{"compound": "LuAlSi(110)", "space_group": "Cmcm, No. 63", "system": "14.7 Å thin film", "method": "N12", "vacuum work function [eV]": 3.95}
{"compound": "TiNb2Si6(001)", "space_group": "C222, No. 21", "system": "13.1 Å thin film", "method": "HSE06 hybrid DFT", "vacuum work function [eV]": 4.00}